## a-SiO$_{2}$ (4.1 OH/nm²), reaction O-H* + O-B(OEt)2* → (O)2B(OEt)* + EtOH (later ligand exchange; following O-H* + B(OEt)3 → O-B(OEt)2* + EtOH; the grafted B is bonded to one O of the surface), computational cell spanning 1.45 nm^2
HSE06-D3(BJ)//r²SCAN+rVV10 results
remark: one patch of a glass that a learned potential made
lowest unoccupied energy level of the product slab with respect to vacuum, without any gaseous by-product: -1.47 eV